Calculations on the reaction H(g) → H(surface) on 4H-SiC(112̄0), clean before adsorbing 1.9 H nm⁻² (simulation cell with a 1.07 nm² cross-section parallel to the surface) with r²SCAN+rVV10 (remark: this method missed its lab check on metals) yield a mean differential reaction energy over the range from zero to this coverage of -3.60 eV.
Calculations on the reaction HBr(g) → Br(surface) + 1/2 H2(g) on initially bare InP(110), after adsorbing 8.2 Br per nm² (1.47 nm² cell) with r²SCAN+rVV10 (remark: this method missed its lab check on metals; a rebuilt layer, which a real surface needn't reach) yield a mean differential reaction energy over the range from zero to this coverage of -1.06 eV.
With r²SCAN+rVV10, we obtain for the reaction 1/2 F2(g) → F(surface) on initially bare Ag(111), after adsorbing 1.2 F per nm² (0.86 nm² cell) (remark: this method missed its lab check) a mean differential reaction energy over the range from zero to this coverage of -2.92 eV.
With r²SCAN+rVV10, we obtain for the reaction Cl(g) → Cl(surface) on Cl-passivated Ge(111) slab, one Cl per top Ge atom, with 3.2 Cl per square nanometre adsorbed on it (simulation cell with a 1.25 nm² cross-section parallel to the surface) (remark: this method missed its lab check on metals; a rebuilt layer, which a real surface needn't reach) a mean differential reaction energy over the range from zero to this coverage of -2.09 eV.
With RPBE//r²SCAN+rVV10, we obtain for the reaction H2S(g) → S(surface) + H2(g) on Rh(100) surface carrying 13.9 adsorbed sulfur atoms per nm², with no termination before adsorption (simulation cell with a 1.15 nm² cross-section parallel to the surface) (remark: r2SCAN+rVV10 missed its lab check; a rebuilt layer, which a real surface needn't reach; r2SCAN+rVV10's magnetism here may be an artefact) a mean differential reaction energy over the range from zero to this coverage of -0.98 eV.
With r²SCAN+rVV10, we obtain for the reaction N(g) → N(surface) on initially bare Si(100), with buckled dimers (p(2×2)), after adsorbing 13.5 N per nm² (1.18 nm² cell) (remark: this method missed its lab check on metals; a rebuilt layer, which a real surface needn't reach) a mean differential reaction energy over the range from zero to this coverage of -6.50 eV.
Calculations on the reaction H(g) → H(surface) on initially bare β-Si3N4(10-10), after adsorbing 13.6 H per nm² (1.32 nm² cell) with RPBE//r²SCAN+rVV10 (remark: not checked against measurements; a rebuilt layer, which a real surface needn't reach) yield a mean differential reaction energy over the range from zero to this coverage of -3.12 eV.
With r²SCAN+rVV10, we obtain for the reaction F(g) → F(surface) on rearranged form of bare C54-TiSi2(001), after adsorbing 15.3 F per nm² (1.57 nm² cell) (remark: not checked against measurements; a rebuilt layer, which a real surface needn't reach) a mean differential reaction energy over the range from zero to this coverage of -5.28 eV.
With rev-vdW-DF2//r²SCAN+rVV10, we obtain for the reaction 2 N(surface) + 3 H2O(g) → 3 O(surface) + 2 NH3(g) on initially bare GaN(10-10), after replacing 2 N by 3 O at 6.1 places per nm² (simulation cell with a 0.99 nm² cross-section parallel to the surface) (remark: not checked against measurements) a mean differential reaction energy over the range from zero to this coverage of -2.60 eV and a coverage-averaged reaction energy, 4.1 nm⁻² → this coverage of -2.33 eV.